At the rev-vdW-DF2 level, solid Na(C10H20O5)(hfac) (C10H20O5 has SMILES C1COCCOCCOCCOCCO1) (molecular crystal, space group P-1, 2 formula units per primitive cell, an ordered model of a disordered crystal) shows a density of 1.586 g/cm³ and a lowest optical phonon wavenumber at Γ of 27 cm-1.
At the r2SCAN+rVV10 level, an O atom (in C2H7O3Si; bonded to O and Si) of the adsorbed product of the step O-SiHMe2* + O3 → O-SiMe2(OOOH)* (earlier: SiH2Me2 binds at O-H and loses H as H2) on hydroxylated α-cristobalite SiO2(101) (single silanols, 4.9 OH/nm²) (θ = 0.61 nm⁻²) (remark: the product may have lower forms) shows a bond length O-O of 1.45 Å, a bond length O-Si of 1.68 Å and a height above the adsorbate-free surface's top heavy atom of 2.1 Å.
At the r2SCAN+rVV10 level, a shorted MFM stack of RuAl(110)/o-Hf0.5Zr0.5O2(001) (Pca21)/RuAl(110) (8 cation planes thick, ordered alloy, CsCl-type RuAl strained to fit the film, abrupt single-domain model, polarization counted from cubic fluorite, with 1/2 N added for each outermost cation at its top interface, polarized away from the top interface, at the interface that the polarization points away from) (remark: not checked against measurements) shows an areal density of contacts from the film's Hf to the electrode's Al of 5.0 per nm², a shortest length of contacts from the film's Hf to the electrode's Al of 3.05 Å, a mean length of contacts from the film's Hf to the electrode's Al of 3.20 Å, an areal density of contacts from the film's Zr to the electrode's Ru of 5.0 per nm², a shortest length of contacts from the film's Zr to the electrode's Ru of 3.10 Å and a mean length of contacts from the film's Zr to the electrode's Ru of 3.32 Å.
According to PBEsol on HSE06 geometries, the Te–vacancy complex (TeP–VGa) in 3C-gallium phosphide (charge -1, spin 1/2, about Cs symmetry, nucleus: P with 3 Ga at 2.31 to 2.33 Å, 3.73 Å from the atom with the most spin, mean of 2 alike) has a net spin on the atom (in its Voronoi cell) of 0.051 electrons.